With r2SCAN, we obtain for Pb2Rb2O3 (I213, #199) a total magnetic moment per atom of 0.00 μB per atom.
Calculations on TaTiYO6 (P21/c, #14) with r2SCAN yield a total magnetic moment per atom of 0.00 μB per atom.
With r2SCAN+rVV10, we obtain for BaSbS2F (Pmn21, #31) a total magnetic moment per atom of 0.00 μB per atom.
Calculations on MoSi2-type Ni2Ta with r2SCAN yield a total magnetic moment per atom of 0.00 μB per atom.
With r2SCAN, we obtain for Sn3Ni4P9 (R3, #146) a total magnetic moment per atom of 0.00 μB per atom.
Calculations on MgPbAg2Se4 (I-4, #82) with r2SCAN+rVV10 yield a total magnetic moment per atom of 0.00 μB per atom.
Calculations on Ga3In2 (I4mm, #107) with r2SCAN yield a total magnetic moment per atom of 0.00 μB per atom.
With r2SCAN+rVV10, we obtain for PtSeS (R3m, #160) a total magnetic moment per atom of 0.00 μB per atom.
Calculations on AgPdMg (P4mm, #99) with r2SCAN yield a total magnetic moment per atom of 0.00 μB per atom.
Calculations on Bi2Se3 (R-3c) with r2SCAN yield a total magnetic moment per atom of 0.00 μB per atom.
With r2SCAN+rVV10, we obtain for YSe2S (Cmcm, #63) a total magnetic moment per atom of 0.00 μB per atom.
With r2SCAN, we obtain for KZn(SO4)Br (P4/n) a total magnetic moment per atom of 0.00 μB per atom.
With r2SCAN, we obtain for Au2NaAs2 (Cmcm, #63) a total magnetic moment per atom of 0.00 μB per atom.
With r2SCAN+rVV10, we obtain for SnAuAs (P213, #198) a total magnetic moment per atom of 0.00 μB per atom.
Calculations on K2IrH6 (Fm-3m) with r2SCAN (remark: the magnetic order is undecided) yield a total magnetic moment per atom of 0.11 μB per atom.
With r2SCAN, we obtain for Mg2SrGe2 (I4/mmm, #139) a total magnetic moment per atom of 0.00 μB per atom.
Calculations on Al2S3 (R-3c, #167) with r2SCAN yield a total magnetic moment per atom of 0.00 μB per atom.
Calculations on Sn2Li2O5 (C2/m, #12) with r2SCAN yield a total magnetic moment per atom of 0.00 μB per atom.
With r2SCAN+rVV10, we obtain for Tl2SrCl4 (P4/mmm) a total magnetic moment per atom of 0.00 μB per atom.
With r2SCAN, we obtain for Mn2Ba2OSe2F2 (I4/mmm, #139) a total magnetic moment per atom of 0.00 μB per atom.
Calculations on Pt2CaNaP2 (Imm2, #44) with PBE yield a total magnetic moment per atom of 0.00 μB per atom.
Calculations on beta-Ge3N4 with PBEsol yield a total magnetic moment per atom of 0.00 μB per atom.
With r2SCAN+D4, we obtain for CdLuCBr (P-3m1, #164) a total magnetic moment per atom of 0.00 μB per atom.
With r2SCAN, we obtain for Cu2Li3P2 (P63mc, #186) a total magnetic moment per atom of 0.00 μB per atom.
Calculations on ZnHgAsO4 (P-1, #2) with r2SCAN yield a total magnetic moment per atom of 0.00 μB per atom.
With r2SCAN, we obtain for SrIrSi (P213) a total magnetic moment per atom of 0.00 μB per atom.
With r2SCAN, we obtain for Zn2NBr (Ima2, #46) a total magnetic moment per atom of 0.00 μB per atom.
Calculations on CuAsTe2 (R3m, #160) with HSE06 yield a total magnetic moment per atom of 0.00 μB per atom.
With r2SCAN, we obtain for Dy2HgSn (Fm-3m) (remark: 4f moments left out) a total magnetic moment per atom of 0.00 μB per atom.
Calculations on LiPd2Cu (R-3m) with PBEsol yield a total magnetic moment per atom of 0.00 μB per atom.
With r2SCAN, we obtain for NbBiO4 (P2/c, #13) a total magnetic moment per atom of 0.00 μB per atom.
With HSE06, we obtain for BaLi2GeSe4 (I-42m, #121) a total magnetic moment per atom of 0.00 μB per atom.